r2SCAN gives cubic Lu₄Ru₇Ge₆ (No. 229) an interband ε2 (0.5 eV) of 49, an interband ε2 (0.75 eV) of 40, an interband ε2 (1 eV) of 28, an interband ε2 (1.25 eV) of 32, an interband ε2 (1.5 eV) of 23 and an interband ε2 (2 eV) of 25. r2SCAN predicts that hexagonal Sc₄GeN₃ (No. 194) has an interband ε2 (3 eV) of 6.4 and an interband ε2 (5 eV) of 6.2. r2SCAN predicts that Zr3NiRu2Ga3 (P-62m) has an interband ε2 (3 eV) of 19 and an interband ε2 (5 eV) of 12. r2SCAN gives cubic TiTa₂W (No. 225) an interband ε2 (0.5 eV) of 108, an interband ε2 (0.75 eV) of 56, an interband ε2 (1 eV) of 26, an interband ε2 (1.25 eV) of 14, an interband ε2 (1.5 eV) of 11 and an interband ε2 (2 eV) of 11. r2SCAN gives tetragonal ScMnCoB₂ (No. 119) an interband ε2 (0.5 eV) of 69, an interband ε2 (0.75 eV) of 45, an interband ε2 (1 eV) of 30, an interband ε2 (1.25 eV) of 28, an interband ε2 (1.5 eV) of 26 and an interband ε2 (2 eV) of 23. r2SCAN predicts that hexagonal LaMn₂Ni₃ (No. 191) has an interband ε2 (3 eV) of 16 and an interband ε2 (5 eV) of 6.9. r2SCAN predicts that cubic ScHfRuIr (No. 216) has an interband ε2 (0.5 eV) of 61, an interband ε2 (0.75 eV) of 46, an interband ε2 (1 eV) of 38, an interband ε2 (1.25 eV) of 38, an interband ε2 (1.5 eV) of 37 and an interband ε2 (2 eV) of 16. r2SCAN predicts that tetragonal MnPd₇P₂ (No. 139) has an interband ε2 (3 eV) of 12 and an interband ε2 (5 eV) of 6.5. r2SCAN predicts that orthorhombic ordered BaGe₀.₅Si₁.₅ (No. 69) has an interband ε2 (0.5 eV) of 44, an interband ε2 (0.75 eV) of 41, an interband ε2 (1 eV) of 34, an interband ε2 (1.25 eV) of 21, an interband ε2 (1.5 eV) of 12 and an interband ε2 (2 eV) of 8.4. r2SCAN gives orthorhombic Sr₄Pt₃Ge (No. 25) an interband ε2 (0.5 eV) of 21, an interband ε2 (0.75 eV) of 18, an interband ε2 (1 eV) of 16, an interband ε2 (1.25 eV) of 13, an interband ε2 (1.5 eV) of 14 and an interband ε2 (2 eV) of 10. r2SCAN predicts that Ti2NbB6 (P6/mmm) has an interband ε2 (3 eV) of 14 and an interband ε2 (5 eV) of 9.9. r2SCAN predicts that Mg8RhSn2 (Immm) has an interband ε2 (3 eV) of 16 and an interband ε2 (5 eV) of 3.2. r2SCAN predicts that orthorhombic IrPdB (No. 43) has an interband ε2 (3 eV) of 12 and an interband ε2 (5 eV) of 8.8. r2SCAN+rVV10 gives Sr2C2At (C2/c) an interband ε2 (3 eV) of 1.4 and an interband ε2 (5 eV) of 2.9. r2SCAN gives WMo4 (I4/m) an interband ε2 (3 eV) of 25 and an interband ε2 (5 eV) of 25. r2SCAN gives tetragonal CoNiGa₂ (No. 123) an interband ε2 (3 eV) of 9.4 and an interband ε2 (5 eV) of 11. r2SCAN gives orthorhombic ZrNb₃C₄ (No. 65) an interband ε2 (0.5 eV) of 54, an interband ε2 (0.75 eV) of 20, an interband ε2 (1 eV) of 12, an interband ε2 (1.25 eV) of 11, an interband ε2 (1.5 eV) of 10 and an interband ε2 (2 eV) of 9.0. r2SCAN+rVV10 gives monoclinic Pt₃RhTe₈ (No. 12) an interband ε2 (0.5 eV) of 21, an interband ε2 (0.75 eV) of 33, an interband ε2 (1 eV) of 38, an interband ε2 (1.25 eV) of 32, an interband ε2 (1.5 eV) of 32 and an interband ε2 (2 eV) of 27. r2SCAN predicts that SrAlSi (I41md) has an interband ε2 (0.5 eV) of 15, an interband ε2 (0.75 eV) of 6.7, an interband ε2 (1 eV) of 12, an interband ε2 (1.25 eV) of 14, an interband ε2 (1.5 eV) of 12 and an interband ε2 (2 eV) of 10. r2SCAN gives orthorhombic RuRh₂Pt₂ (No. 71) an interband ε2 (0.5 eV) of 206, an interband ε2 (0.75 eV) of 168, an interband ε2 (1 eV) of 93, an interband ε2 (1.25 eV) of 61, an interband ε2 (1.5 eV) of 44 and an interband ε2 (2 eV) of 30. r2SCAN gives rhombohedral PdAu₆Zn₈ (No. 148) an interband ε2 (3 eV) of 7.0 and an interband ε2 (5 eV) of 4.9. r2SCAN predicts that La2NiAg (P21/m) has an interband ε2 (0.5 eV) of 69, an interband ε2 (0.75 eV) of 50, an interband ε2 (1 eV) of 34, an interband ε2 (1.25 eV) of 24, an interband ε2 (1.5 eV) of 21 and an interband ε2 (2 eV) of 17. r2SCAN gives BaRu2Si2 (I4/mmm) an interband ε2 (3 eV) of 9.5 and an interband ε2 (5 eV) of 6.2. r2SCAN predicts that Ta4GeB3 (P63/mmc) has an interband ε2 (3 eV) of 16 and an interband ε2 (5 eV) of 12.